Simulation summary

With r2SCAN+rVV10, we obtain for TiSnS4 in P2/m an imaginary part of the interband dielectric function at 0.5 eV of 0.06, an imaginary part of the interband dielectric function at 0.75 eV of 0.18, an imaginary part of the interband dielectric function at 1 eV of 0.79, an imaginary part of the interband dielectric function at 1.25 eV of 7.2, an imaginary part of the interband dielectric function at 1.5 eV of 9.9 and an imaginary part of the interband dielectric function at 2 eV of 8.9.

Calculations on PdRh₄Zr₅ in P4/mmm with r²SCAN yield an imaginary part of the interband dielectric function at 3 eV of 9.3 and an imaginary part of the interband dielectric function at 5 eV of 12.